Simulation summary

* monoclinic hafnium oxide, vacancy-Nb pair (VO–NbHf), O site type: 3 × Hf at mean 2.08 Å, spin polarization 1 μB at q = +2 and 0 μB at q = +1: hybrid DFT (HSE06) (remark: a lower electronic state was found; the host also self-traps holes; such barriers missed their lab check, and real ones can be far lower) classical hole trapping barrier from configuration-coordinate potential energy curves, defect charge +1 before capture 1.63 eV, Marcus hole-capture barrier, q = +1 1.55 eV